Computed values

Q: What does r²SCAN give for an In atom (neighbours O at 2.09, 2.12, 2.19, 2.20 and 2.20 Å; nearest metal Ga at 2.92 Å; 6.23 Å from the defect) at an O vacancy holding one H (charge 0; as H on metal; the missing O was bonded to 1 In, 1 Ga and 1 Zn; nearest metals Ga at 1.8 Å, Zn at 2.1 Å, In at 2.5 Å, Zn at 2.7 Å and Zn at 3.2 Å) in amorphous InGaZnO4 (remark: a learned potential made the glass; it may ionize in a larger cell; this form is never the stable one in HSE06)?
A: The site-projected s spin magnetisation (PAW sphere) is 0.003 electrons, the p-projected spin density integrated over the atomic PAW sphere is -0.001 electrons and the d spin density integrated over the atom's PAW sphere is 0.000 electrons.